r2SCAN meta-GGA gives cleavage on the (110) plane of TaAl3 (I4/mmm) (D022 structure, cut between atomic planes 1.36 Å apart, with Al outermost on one side and Ta and Al on the other) a traction (at a rigid opening of 0.15 Å) of 16.4 GPa, a traction (at a rigid opening of 0.3 Å) of 25.9 GPa, a traction (at a rigid opening of 0.45 Å) of 30.8 GPa, a traction (at a rigid opening of 0.6 Å) of 32.5 GPa, a traction (at a rigid opening of 0.8 Å) of 31.0 GPa and a traction (at a rigid opening of 1.05 Å) of 25.1 GPa.
r²SCAN+rVV10 predicts that cleavage on the (10-10) plane of BN (P63/mmc, #194) (layered hexagonal structure, cut between atomic planes 1.44 Å apart, with B and N outermost on both sides) has a traction (at a rigid opening of 0.15 Å) of 66.6 GPa, a traction (at a rigid opening of 0.3 Å) of 91.7 GPa, a traction (at a rigid opening of 0.45 Å) of 97.0 GPa, a traction (at a rigid opening of 0.6 Å) of 93.0 GPa, a traction (at a rigid opening of 0.8 Å) of 82.0 GPa and a traction (at a rigid opening of 1.05 Å) of 66.0 GPa.
r2SCAN meta-GGA predicts that cleavage on the (110) plane of GaP (F-43m, #216) (cut between atomic planes 1.93 Å apart, with Ga and P outermost on both sides) has a traction (at a rigid opening of 1.4 Å) of 11.3 GPa, a traction (at a rigid opening of 1.9 Å) of 5.66 GPa, a traction (at a rigid opening of 2.6 Å) of 1.69 GPa and a traction (at a rigid opening of 3.6 Å) of 0.40 GPa.
r2SCAN meta-GGA gives cleavage on the (100) plane of ZrN (Fm-3m, #225) (cut between atomic planes 2.29 Å apart, with Zr and N outermost on both sides) a traction (at a rigid opening of 0.15 Å) of 19.7 GPa, a traction (at a rigid opening of 0.3 Å) of 27.8 GPa, a traction (at a rigid opening of 0.45 Å) of 29.4 GPa, a traction (at a rigid opening of 0.6 Å) of 27.7 GPa, a traction (at a rigid opening of 0.8 Å) of 23.3 GPa and a traction (at a rigid opening of 1.05 Å) of 17.0 GPa.
r2SCAN meta-GGA gives cleavage through a sheet of Re on Al sites in the (111) plane of Al (Fm-3m, #225) (3.63 Re per nm² or 1 per 4 primitive cells of the plane, neutral cell, cut between atomic planes 2.30 Å apart) a traction (at a rigid opening of 2.2 Å) of 3.03 GPa.
DFT (PBEsol) gives cleavage through a sheet of Mo on Co sites in the (0001) plane of Co (P63/mmc, #194) (4.78 Mo per nm² or 1 per 4 primitive cells of the plane, neutral cell, cut between atomic planes 1.98 Å apart) a traction (at a rigid opening of 0.25 Å) of 28.6 GPa, a traction (at a rigid opening of 0.45 Å) of 35.9 GPa, a traction (at a rigid opening of 0.55 Å) of 36.7 GPa, a traction (at a rigid opening of 0.65 Å) of 36.1 GPa, a traction (at a rigid opening of 0.9 Å) of 31.5 GPa and a traction (at a rigid opening of 1.4 Å) of 19.2 GPa.
r²SCAN+rVV10 predicts that cleavage on the (0001) plane of Sb2Te3 (R-3m, #166) (tetradymite structure, cut between atomic planes 2.98 Å apart, with Te outermost on both sides) has a traction (at a rigid opening of 0.15 Å) of 0.50 GPa, a traction (at a rigid opening of 0.3 Å) of 0.82 GPa, a traction (at a rigid opening of 0.45 Å) of 1.07 GPa, a traction (at a rigid opening of 0.6 Å) of 1.20 GPa, a traction (at a rigid opening of 0.8 Å) of 1.28 GPa and a traction (at a rigid opening of 0.96 Å) of 1.31 GPa.
r2SCAN meta-GGA predicts that cleavage on the (111) plane of CoSi2 (Fm-3m, #225) (fluorite-type structure, cut between atomic planes 1.53 Å apart, with Si outermost on both sides) has a traction (at a rigid opening of 1.4 Å) of 8.17 GPa, a traction (at a rigid opening of 1.9 Å) of 2.68 GPa, a traction (at a rigid opening of 2.6 Å) of 1.37 GPa and a traction (at a rigid opening of 3.6 Å) of 0.42 GPa.
r2SCAN meta-GGA predicts that cleavage on the (111) plane of RhAl (Pm-3m, #221) (cut between atomic planes 0.86 Å apart, with Al outermost on one side and Rh on the other) has a traction (at a rigid opening of 0.15 Å) of 16.6 GPa, a traction (at a rigid opening of 0.3 Å) of 25.5 GPa, a traction (at a rigid opening of 0.45 Å) of 29.5 GPa, a traction (at a rigid opening of 0.6 Å) of 30.7 GPa, a traction (at a rigid opening of 0.8 Å) of 29.7 GPa and a traction (at a rigid opening of 1.05 Å) of 26.3 GPa.
r2SCAN meta-GGA gives cleavage through a sheet of W on Cu sites in the (111) plane of Cu (Fm-3m, #225) (4.52 W per nm² or 1 per 4 primitive cells of the plane, neutral cell, cut between atomic planes 2.06 Å apart) a traction (at a rigid opening of 2.2 Å) of 3.98 GPa.
r2SCAN meta-GGA predicts that cleavage on the (210) plane of Si (Fd-3m, #227) (cut between atomic planes 0.61 Å apart) has a traction (at a rigid opening of 1.4 Å) of 20.2 GPa, a traction (at a rigid opening of 1.9 Å) of 8.06 GPa, a traction (at a rigid opening of 2.6 Å) of 2.59 GPa and a traction (at a rigid opening of 3.6 Å) of 0.44 GPa.